Q: What does r2SCAN+rVV10 give for the etch step (*Si)Si(OH)3 + H2O(g) → *SiH + Si(OH)4(g) (H2O breaking the last Si-Si back bond) on Si(111) with one H bonded to every outermost Si atom (1.15 nm² cell) (remark: the reference surface relaxed to a lower form)?
A: The length of the new Si-H bond in the product is 1.50 Å.